DFT results

Y2PtGa2 in C2/m, No. 12 / PET-OMAD-S (machine-learned potential) / average volume per atom 21 Å³ per atom
Nb5Cu4Si4 in I4/m, Au substituting for Cu, 12.5% Au / HSE06 / mean density of states in a window of roughly ±0.4 eV centred on EF 0.261 states/eV per atom
Ti2PtPdIn2 in P-6m2, No. 187, Zn(In) center (next to 3 Pd, 2 Pt and 6 Ti), site fraction 1/12 / r2SCAN+SOC (remark: doubtful: it includes the strain energy of another functional's geometry) / energy of substitution 0.0 eV
WIr3 in Pmmn, No. 59, (100)-oriented surface, 8.7 Å thick / BEEF-vdW (remark: doubtful: it includes the strain energy of another functional's geometry) / specific surface energy 2.7 J/m²